Simulation summary

crystal, symmetry, system, functional, electron work function [eV]
Cu1 Ru7, P-3m1, (0001)-oriented surface, DFT (r2SCAN), 4.55
N3 Nb2, P-4m2, (0 0 1)-oriented surface, DFT-PBEsol, 5.35
Ni7 P2 Ta1, I4/mmm, "(1 1 6)-oriented surface, NSP calculation", DFT (r2SCAN), 4.95
Pd1 Re3 Ta4, P4/mmm, (2 0 1)-oriented surface, DFT (r2SCAN), 4.28
Cs2AuH2, I4/mmm, (110) surface, r2SCAN+rVV10, 1.96
La1 Pd2 Sn1, Pmma, (0 0 1)-oriented surface, DFT (r2SCAN), 3.73
N1 O1 Ti4, P-3m1, (01-14)-oriented surface, DFT (r2SCAN), 3.52
ThGe, I41md, (110) surface, DFT (r2SCAN), 3.00
NiAs-type PtSb, -, (10-11)-oriented surface, DFT (r2SCAN), 4.63
La1 Ni2 Si2, I4/mmm, "(1 0 3)-oriented surface, NSP calculation", DFT (r2SCAN), 3.62
CoV3N4, P63/mmc, (10-12) surface, DFT (r2SCAN), 4.34
N4 Sc1 Ta3, P-3m1, (10-11)-oriented surface, DFT (r2SCAN), 3.11
Be5 Hf3 Tl1, R-3m, (0001)-oriented surface, r2SCAN+rVV10, 3.79
Mg1 Pt1 Te1, F-43m, (1 1 0)-oriented surface, r2SCAN+rVV10, 4.02
As1 Ba1 Pd1, P6_3/mmc, (10-11)-oriented surface, DFT (r2SCAN), 2.99
LaCo2Al3, P6/mmm, (11-21) surface, DFT (r2SCAN), 3.53
Ga3 Pt1 Ru2, Cmmm, (0 1 0)-oriented surface, DFT (r2SCAN), 4.74
Ni2PtN, Cmcm, "(021) surface, no spin", DFT-PBEsol, 5.06
Ca1 O5 Sc3, Cmcm, (1 3 0)-oriented surface, DFT (r2SCAN), 2.31
Ba1 In2 Pd1 Pt1, P4/nmm, (1 0 1)-oriented surface, DFT (r2SCAN), 2.67
N3 Sr1 Zr2, P6_3/mmc, (0001)-oriented surface, DFT (r2SCAN), 3.23
Au6 Hf1 Y1, P2_1/m, (0 0 1)-oriented surface, DFT (r2SCAN), 4.07
Ir2 Ru1 Zn9, P-3m1, (10-10)-oriented surface, DFT (r2SCAN), 4.44
B2 Co1 Ni1, P2_1/m, "(1 1 0)-oriented surface, NSP calculation", DFT (r2SCAN), 5.22
TiNiB2, Cmcm, "(150) surface, no spin", DFT (r2SCAN), 4.55
Ti7C6, P-1, (11-4) surface, DFT (r2SCAN), 3.99
A15 Zr3Au, Pm-3n, (310) surface, DFT (r2SCAN), 3.61
Mn2Co11Pt7, P-1, (001) surface, DFT (r2SCAN), 4.81
Ga2 Ti5, Imma, (1 0 7)-oriented surface, DFT-PBEsol, 4.32
Na1 Rb2, P6_3/mmc, (10-12)-oriented surface, r2SCAN+rVV10, 2.17
Ac3 Bi2, R-3m, (0001)-oriented surface, optB86b-vdW, 3.12
MoSi2-type Au2Al, I4/mmm, (2 1 1)-oriented surface, DFT (r2SCAN), 4.65